rSCAN predicts that GaBNP [P3m1, No. 156] has an E_f of -0.50 eV/atom.

DFT (PBE) gives Cu2AlGaS4 [I-4] (-2% biaxial strain in the (001) plane) an atomic volume of 18.6 Å3/atom.

DFT (PBEsol) gives Fe₂Co₃Ni₃ [P4mm, No. 99] an atomic volume of 10.6 Å3/atom.

PET-OMat-S (machine-learned potential) gives hexagonal antiperovskite NaBa₃N (-3% biaxial strain in the (10-10) plane) an atomic volume of 41.8 Å3/atom.

LDA (VWN) gives Ta₂VC₃ [P3̄m1, No. 164] a density of electronic states g(E) within roughly 0.2 eV on either side of the Fermi level of 0.404 states/eV per atom.

DFT-LDA predicts that ScGaN2 [R-3m] (+1.5% uniaxial strain along [11-20]) has a m_h* (harmonic average over directions) of 0.632 m_e.

MS2 predicts that In₃AlP₄ [P3m1, No. 156] (remark: doubtful: it includes the strain energy of another functional's geometry) has an E_f of -0.35 eV/atom.

DFT (PBEsol) gives monoclinic AlGaO3 [C2/m] a crystal density of 4.858 g/cc, an average nearest-neighbor distance ⟨d_NN⟩ of 1.847 Å, a lattice parameter a of 12.02 Å, a unit-cell edge length b of 2.963 Å, a c of 5.728 Å and a β (conventional cell) of 104.2 deg.

SevenNet-l3i5 (machine-learned potential) predicts that MnFe2Co8Ni [Cmm2] has a frequency of the lowest Γ-point optical mode (negative values denote imaginary frequencies) of 100.3 cm^-1.

PET-OMat-S (machine-learned potential) predicts that rock-salt TiN [Fm-3m] (+1% uniaxial strain along [001], other dimensions held) has a frequency of the lowest Γ-point optical mode (negative values denote imaginary frequencies) of 459.5 cm^-1.

DFT-LDA gives Pb2ZrTiO6 [I4mm] a m_e* of 0.78 m_e.

revPBE gives nickel arsenide (NiAs) [Fm3̄m, No. 225] (remark: doubtful) a mean Fermi velocity ⟨v_F⟩ of 7.428 10⁵ m/s.